Calculated properties

anatase-structured TiO₂, coherent (001) epilayer on SrRuO₃ substrate, SG P41212
functional: LDA
remark: not checked against measurements
elastic strain energy relative to the stress-free state: 67.8 meV per formula unit
average in-plane stress (tensile positive): 9.6 GPa
epitaxial strain (biaxial, positive if tensile): 3.26 %

anatase TiO2, (112) film at +3% biaxial strain, space group C2/c
functional: LDA
remark: not checked against measurements
elastic strain energy relative to the stress-free state: 42.7 meV per formula unit
average in-plane stress (tensile positive): 6.8 GPa